PBEsol on HSE06 geometries gives B$_{\mathrm{Mg}}$ in cubic magnesium monoxide (MgO) (No. 225) (charge 0, spin 1/2, about C3v symmetry, nucleus: Mg with 6 O at 2.05 to 2.38 Å, 3.89 Å from the atom with the most spin, mean of 3 alike) a ²⁵Mg nuclear quadrupole coupling constant of 7.66 MHz and a net spin within the atom's Voronoi cell of 0.009 electrons.